Simulation summary

Task: estimate the GGA-PBEsol result for Mg4ZnSe5 [R3m] (+3% uniaxial strain along [1-100]).
Answer: computed electronic band gap 1.7 eV

Task: estimate the HSE result for Cu2OSe [I-42d].
Answer: ΔH_f -0.1 eV/atom

Task: estimate the MVS result for ZrTiCo2Cu2In2 [P-4m2] (+1.6% biaxial strain in the (110) plane).
Answer: DOS within ~0.2 eV of E_F 0.904 states/eV per atom

Q: What does GGA-PBEsol give for Lu2In2S [R-3m] (on the lattice of Sc2In2S)?
A: The computed electronic band gap is 0.0 eV.

Task: estimate the GGA-PBEsol result for InGa2AlAs4 [R3m].
Answer: frequency of the lowest Γ-point optical mode (negative values denote imaginary frequencies) 40.80 cm⁻¹, mean κ_lat (T = 300 K) 16.51 W m⁻¹ K⁻¹, basal-plane (⊥ c) lattice thermal conductivity at T = 300 K 19.24 W m⁻¹ K⁻¹ and direction-averaged lattice contribution to the thermal conductivity at 300 K with every element isotopically pure 16.66 W m⁻¹ K⁻¹

Task: estimate the r²SCAN result for Sr2NiCuSb2 [P-6m2] (+1.2% biaxial strain in the (0001) plane).
Answer: ε_zz (z normal to the (0001) plane) -0.850 %

Q: What does PBEsol+SOC give for Co4Pt [I4/m]?
A: The net spin moment is 1.4 μB per atom.

Task: estimate the HSE result for TiAlC2 [P-6m2].
Answer: DOS within ~0.2 eV of E_F 0.416 states/eV per atom and average electron speed at the Fermi level 4.311 10⁵ m/s

Task: estimate the v2-sregTM result for NbBSe [R-3m] (+1.5% uniaxial strain along [1-100], other dimensions held).
Answer: DOS within ~0.2 eV of E_F 0.219 states/eV per atom

Q: What does LDA give for RbK2H2F [I4/mmm] (+1.5% biaxial strain in the (001) plane, other dimensions held)?
A: The strain-induced change in total energy is 1.825 meV per atom and the mean biaxial stress (tension positive) is 0.939 GPa.

Q: What does GGA-PBEsol give for HfZr2Se3Te3 [Cm] (remark: doubtful: it includes the strain energy of another functional's geometry)?
A: The ΔH_f is -1.1 eV/atom.

Task: estimate the GGA-PBEsol result for Zr2TiCu [P4/mmm].
Answer: DOS within ~0.2 eV of E_F 0.787 states/eV per atom, average electron speed at the Fermi level 3.053 10⁵ m/s, isotropic shear modulus μ (Hill approximation) 46.62 GPa, VRH Young's modulus 123.4 GPa, elastic stiffness constant C11 181.8 GPa and elastic stiffness constant C12 63.69 GPa

Task: estimate the HSE result for Ta6SeS [Pm-3].
Answer: shear sound speed (polycrystalline) 2.406 km/s and Debye temperature from elastic constants 313.2 K

Task: estimate the r²SCAN result for Ba2CN2Cl2 [C2/m] (remark: without LO-TO splitting).
Answer: top zone-centre optical mode 2042 cm⁻¹

Q: What does GGA-PBEsol give for Ca2Sn3Al [P1]?
A: The DOS within ~0.4 eV of E_F is 0.479 states/eV per atom.

Task: estimate the r²SCAN result for ilmenite-type MnNiO3 (-3% biaxial strain in the (0001) plane, other dimensions held).
Answer: frequency of the lowest Γ-point optical mode (negative values denote imaginary frequencies) 215.7 cm⁻¹